Computed values

formula, theory, remark, log10 k_fwd (s⁻¹) at 200 °C, log10 k_fwd (s⁻¹) at 300 °C, log10 k_fwd (s⁻¹) at 400 °C, base-10 logarithm of the per-site reverse rate constant in s⁻¹ at 300 °C and unit coverages
reaction cyclo[CH2CH2CH2CH2CH]* → cyclo[CH2CH2CH2CHCH]* + H* on Si-terminated HfSi(210) (axes b < c < a), harmonic transition-state theory on rev-vdW-DF2, this method missed its lab check on barriers, 10.5, 11.0, 11.3, 9.4